Calculated properties

[r²SCAN] Sr3MnN3 (Cmcm), neutral Sr vacancy (site 2 of 2), 28-atom cell: mean radial shift ⟨Δr⟩ of the defect's first neighbours (negative if inward) = 0.194 Å, maximum atomic displacement in the host lattice = 0.274 Å
[r²SCAN] TiMoAl4 (I-4m2), neutral Al vacancy (next to 8 Al and 4 Ti), calculated in a cell of 48 atoms: mean radial shift ⟨Δr⟩ of the defect's first neighbours (negative if inward) = -0.013 Å
[r²SCAN] ScCd3InO6 (R3m), neutral Sc on the In site, calculated in a cell of 44 atoms: mean radial shift ⟨Δr⟩ of the defect's first neighbours (negative if inward) = -0.044 Å, maximum atomic displacement in the host lattice = 0.045 Å
[r²SCAN] Ba2Pd4ZnIn3 (C222), neutral Pd vacancy (site 2 of 3), calculated in a cell of 30 atoms: mean radial shift ⟨Δr⟩ of the defect's first neighbours (negative if inward) = -0.133 Å, maximum atomic displacement in the host lattice = 0.156 Å
[r²SCAN] Ta5WMo6 (Immm), neutral W on the Ta site (site 3 of 3), calculated in a cell of 24 atoms: mean radial shift ⟨Δr⟩ of the defect's first neighbours (negative if inward) = -0.021 Å, maximum atomic displacement in the host lattice = 0.021 Å
[r²SCAN] Ag2NiCr2Se6 (C2/m), neutral Se vacancy (site 2 of 2), calculated in a cell of 33 atoms: mean radial shift ⟨Δr⟩ of the defect's first neighbours (negative if inward) = -0.500 Å, maximum atomic displacement in the host lattice = 2.680 Å
[r²SCAN] NbWTi2O8 (Cmm2), neutral Ti vacancy (site 2 of 2), calculated in a cell of 24 atoms: mean radial shift ⟨Δr⟩ of the defect's first neighbours (negative if inward) = 0.102 Å, maximum atomic displacement in the host lattice = 0.199 Å
[r²SCAN] Cd2ZnS2Se (R3), neutral Zn vacancy (next to 4 S), calculated in a cell of 48 atoms: mean radial shift ⟨Δr⟩ of the defect's first neighbours (negative if inward) = 0.085 Å, maximum atomic displacement in the host lattice = 0.112 Å
[r²SCAN] Sr2Pd2Zn3 (C2/m), neutral Zn vacancy (4-fold site), 28-atom cell: mean radial shift ⟨Δr⟩ of the defect's first neighbours (negative if inward) = 0.018 Å, maximum atomic displacement in the host lattice = 0.054 Å
[r²SCAN] Y4GeBi2Te (P2/m), neutral Bi on the Ge site, calculated in a cell of 32 atoms: mean radial shift ⟨Δr⟩ of the defect's first neighbours (negative if inward) = 0.159 Å, maximum atomic displacement in the host lattice = 0.161 Å
[r²SCAN] Ge13Si (R3), neutral Ge vacancy (site 5 of 5), calculated in a cell of 42 atoms: mean radial shift ⟨Δr⟩ of the defect's first neighbours (negative if inward) = -0.313 Å, maximum atomic displacement in the host lattice = 0.367 Å
[r²SCAN] Pd8Zn2P (P4/mmm), neutral P vacancy, 44-atom cell: mean radial shift ⟨Δr⟩ of the defect's first neighbours (negative if inward) = -0.037 Å, maximum atomic displacement in the host lattice = 0.037 Å
[r²SCAN] Co4NiCu3 (R-3m), neutral Co vacancy (next to 6 Co and 6 Cu), calculated in a cell of 32 atoms: mean radial shift ⟨Δr⟩ of the defect's first neighbours (negative if inward) = -0.026 Å, maximum atomic displacement in the host lattice = 0.066 Å
[r²SCAN] ScGaN2 (C2/m), neutral Ga vacancy, calculated in a cell of 32 atoms: mean radial shift ⟨Δr⟩ of the defect's first neighbours (negative if inward) = 0.175 Å, maximum atomic displacement in the host lattice = 0.251 Å
[GGA-PBEsol] Ag2SbAlS4 (P1), neutral S vacancy (site 4 of 4), calculated in a cell of 32 atoms: mean radial shift ⟨Δr⟩ of the defect's first neighbours (negative if inward) = -0.619 Å, maximum atomic displacement in the host lattice = 1.236 Å
[r2SCAN+D3(BJ)] InTe (C2/m), neutral Te vacancy (site 2 of 3), calculated in a cell of 36 atoms: mean radial shift ⟨Δr⟩ of the defect's first neighbours (negative if inward) = -0.380 Å, maximum atomic displacement in the host lattice = 0.484 Å
[r²SCAN] Rb2Te5 (C2/m), neutral Rb vacancy, 28-atom cell: mean radial shift ⟨Δr⟩ of the defect's first neighbours (negative if inward) = -0.022 Å, maximum atomic displacement in the host lattice = 0.197 Å
[r²SCAN] In6AlP5Sb2 (R3m), neutral In vacancy (site 1 of 6), calculated in a cell of 42 atoms: mean radial shift ⟨Δr⟩ of the defect's first neighbours (negative if inward) = -0.683 Å, maximum atomic displacement in the host lattice = 2.438 Å
[r²SCAN] Mg3S2Se (Cc), neutral Mg vacancy (site 2 of 3), calculated in a cell of 72 atoms: mean radial shift ⟨Δr⟩ of the defect's first neighbours (negative if inward) = 0.098 Å, maximum atomic displacement in the host lattice = 0.168 Å
[r²SCAN] LaCrP2O8 (P-3), neutral Cr on the P site, calculated in a cell of 36 atoms: mean radial shift ⟨Δr⟩ of the defect's first neighbours (negative if inward) = 0.153 Å, maximum atomic displacement in the host lattice = 0.189 Å
[r²SCAN] Li2AuGe (F-43m), neutral Li on the Au site, calculated in a cell of 32 atoms: mean radial shift ⟨Δr⟩ of the defect's first neighbours (negative if inward) = -0.008 Å, maximum atomic displacement in the host lattice = 0.042 Å
[r²SCAN] TiRh4Zn2Ge (P4/mmm), neutral Zn vacancy (site 1 of 2), calculated in a cell of 32 atoms: mean radial shift ⟨Δr⟩ of the defect's first neighbours (negative if inward) = -0.024 Å, maximum atomic displacement in the host lattice = 0.064 Å
[r²SCAN] TaVPt14 (P4/mmm), neutral Pt vacancy (site 1 of 5), calculated in a cell of 32 atoms: mean radial shift ⟨Δr⟩ of the defect's first neighbours (negative if inward) = -0.037 Å, maximum atomic displacement in the host lattice = 0.062 Å
[HSE] BaAl4O7 (C2/c), neutral O vacancy (site 3 of 4), 48-atom cell: mean radial shift ⟨Δr⟩ of the defect's first neighbours (negative if inward) = -0.210 Å, maximum atomic displacement in the host lattice = 0.244 Å
[r²SCAN] HfW2TiO8 (Cmm2), neutral Hf-on-W antisite (site 2 of 2), 24-atom cell: mean radial shift ⟨Δr⟩ of the defect's first neighbours (negative if inward) = 0.088 Å, maximum atomic displacement in the host lattice = 0.201 Å
[r2SCAN+D3(BJ)] SnPt2SSe5 (P3m1), neutral S vacancy, calculated in a cell of 36 atoms: mean radial shift ⟨Δr⟩ of the defect's first neighbours (negative if inward) = 0.093 Å, maximum atomic displacement in the host lattice = 0.200 Å
[r²SCAN] CdHg3ZnTe5 (Cm), neutral Te vacancy (site 2 of 5), calculated in a cell of 30 atoms: mean radial shift ⟨Δr⟩ of the defect's first neighbours (negative if inward) = -0.168 Å, maximum atomic displacement in the host lattice = 2.391 Å
[GGA-PBEsol] FeGe2 (P42/mnm), neutral Fe vacancy, calculated in a cell of 24 atoms: mean radial shift ⟨Δr⟩ of the defect's first neighbours (negative if inward) = -0.117 Å, maximum atomic displacement in the host lattice = 0.129 Å
[r²SCAN] Sr2SnO4 (Pbam), neutral Sn vacancy, calculated in a cell of 28 atoms: mean radial shift ⟨Δr⟩ of the defect's first neighbours (negative if inward) = 0.375 Å, maximum atomic displacement in the host lattice = 0.469 Å
[r2SCAN+D3(BJ)] HfZr4Se10 (C2/m), neutral Se vacancy (site 3 of 5), calculated in a cell of 30 atoms: mean radial shift ⟨Δr⟩ of the defect's first neighbours (negative if inward) = 0.365 Å, maximum atomic displacement in the host lattice = 0.390 Å
[r²SCAN] Ag2Al (Cm), neutral Al vacancy (site 1 of 2), calculated in a cell of 36 atoms: mean radial shift ⟨Δr⟩ of the defect's first neighbours (negative if inward) = -0.025 Å, maximum atomic displacement in the host lattice = 0.053 Å
[r²SCAN] ZrTa2Al4 (I4/mmm), neutral Al on the Zr site, calculated in a cell of 28 atoms: mean radial shift ⟨Δr⟩ of the defect's first neighbours (negative if inward) = -0.060 Å, maximum atomic displacement in the host lattice = 0.170 Å